Computed values

VHf2C3 (C2/m), -1% uniaxial strain along [010]
functional: PET-OMAD-S (machine-learned potential)
mean atomic volume: 11.0 A^3/atom